{"formula": "cubic rubidium hexafluoronickelate(IV)", "sg": "No. 225", "xc": "r2SCAN+U", "enthalpy of formation [eV/atom]": -2.42}
{"formula": "Cs2Mn4SnAs2", "sg": "I4/mmm", "xc": "r2SCAN+rVV10", "magnetic moment per atom [μB per atom]": 0.00}